Computed values

Within r²SCAN on HSE06 geometries, the S_Si–C_i complex in c-Si (charge +1, spin 1/2, about Cs symmetry, nucleus: Si with 1 S at 2.26 Å and 3 Si at 2.32 to 2.38 Å, 3.25 Å from the atom with the most spin, mean of 2 alike) (remark: the isotropic part lacks core polarization) is found to have an A_iso(²⁹Si) of -26.8 MHz and a ²⁹Si anisotropic hyperfine parameter b (with A∥ = a + 2b) of -4.50 MHz.